According to r2SCAN+rVV10, the rhombohedral CsY3Te4 (0001) surface [R3m] (alt. termination) has a surface energy σ of 0.59 J m⁻².
At the r2SCAN meta-GGA level, the monoclinic Nb11VB23H (102) surface [Cm] shows a surface energy σ of 2.02 J m⁻².
At the r2SCAN meta-GGA level, the (105) surface of SrAl2Ge2 [I4/mmm] shows a WF of 3.32 eV.
According to r2SCAN+rVV10, trigonal In4TeSe3 [P3m1] has a shear modulus μ of 15 GPa and a Young's modulus of 37 GPa.
According to r2SCAN meta-GGA, Ni3Ga3Al [I41/acd] has a total magnetic moment per atom of 0.00 Bohr magnetons per atom.
At the r2SCAN meta-GGA level, triclinic K2Pb3O4 [P1] shows a total magnetic moment per atom of 0.00 Bohr magnetons per atom.
According to r2SCAN+U, orthorhombic BaNiO3 [Pnma] has a ρ of 6.12 g/cm³ and an energy relative to competing phases of -70 meV per atom.
At the r2SCAN meta-GGA level, BeInSiN3 [Cc] shows a ρ of 5.23 g/cm³, an energy relative to competing phases of 62 meV per atom and a cohesive energy of 5.11 eV per atom.
According to r2SCAN+rVV10, the (110) surface of LiPtZn2 [F-43m] has a surface energy σ of 1.24 J m⁻².
According to r2SCAN meta-GGA, tetragonal Sr2CaSc2O6 [I4/mmm] has a ρ of 4.21 g/cm³ and a cohesive energy of 6.18 eV per atom.
At the r2SCAN meta-GGA level, cubic Y3Ga3Mo2O12 [Ia-3d] shows a V/N of 12.2 A^3/atom.
According to r2SCAN meta-GGA, FeCo3Ga2 [P4/mmm] (remark: 76% if the elements aren't told apart) has a dominant facet family's share of the equilibrium crystal shape (ECS) area of 39 %.
According to r2SCAN+rVV10, orthorhombic RbNaNi2RhPtAl2Si2 [Pmm2] has a total magnetic moment per atom of 0.00 Bohr magnetons per atom.
According to r2SCAN+rVV10, hexagonal CsNi3In5 [P6/mmm] has a V/N of 25.4 A^3/atom.
At the r2SCAN meta-GGA level, SnSbTe3 [R3m] shows a total magnetic moment per atom of 0.00 Bohr magnetons per atom.
According to r2SCAN meta-GGA, orthorhombic Na2O [Pnma] has a total magnetic moment per atom of 0.00 Bohr magnetons per atom.
According to diffusion Monte Carlo on cohesion (with LDA's fixed nodes, against r2SCAN), trigonal Ca6Y2O9 [P-3m1] has a diffusion Monte Carlo correction to the cohesive energy of -0.13 eV per atom.
According to r2SCAN meta-GGA, orthorhombic Pd2Cu5Hg2 [Cmmm] has a V/N of 14.6 A^3/atom.
At the r2SCAN meta-GGA level, monoclinic Li5Ta6Se12 [Cm] shows a formation energy of -1.07 eV per atom.
According to r2SCAN meta-GGA, orthorhombic AcRuO3 [Pnma] has a V/N of 13.1 A^3/atom.
According to r2SCAN+rVV10, orthorhombic In2AlN3 [Imm2] has a formation energy of -0.61 eV per atom.
According to r2SCAN meta-GGA, trigonal InZr2N3 [P-3m1] has a V/N of 14.4 A^3/atom.
At the r2SCAN meta-GGA level, Sc4V6C9 [Pm] (no spin) shows a formation energy of -0.57 eV per atom.
According to r2SCAN meta-GGA, orthorhombic Mn3N [Cmcm] has a V/N of 12.0 A^3/atom.
At the r2SCAN meta-GGA level, orthorhombic Sc3SiB6 [Cmcm] shows an incompressibility of 175 GPa.
At the r2SCAN meta-GGA level, orthorhombic V7FeB8 [Pmm2] shows a ρ of 5.83 g/cm³, an energy relative to competing phases of 34 meV per atom, a cohesive energy of 6.24 eV per atom and an electronic DOS g(EF) of 0.30 per eV per atom.
According to DFT-LDA, cubic Mo26Sb [Im-3m] has a ρ of 10.59 g/cm³, an energy relative to competing phases of 19 meV per atom and an electronic DOS g(EF) of 0.59 per eV per atom.
According to r2SCAN meta-GGA, K6AgPt2(HSO3)(SO3)3Cl4 [P1] has a total magnetic moment per atom of 0.00 Bohr magnetons per atom.
At the r2SCAN meta-GGA level, GaSeI [I41/a] shows an incompressibility of 7 GPa.
According to r2SCAN+rVV10, Hf3SeS [I4mm] has a total magnetic moment per atom of 0.00 Bohr magnetons per atom.
According to DFT (PBEsol), tetragonal Ta4Rh9Pt7 [P4/mmm] has a shear modulus μ of 140 GPa and a Young's modulus of 362 GPa.
According to r2SCAN+U, LaNiF6 [P-1] has a V/N of 11.7 A^3/atom.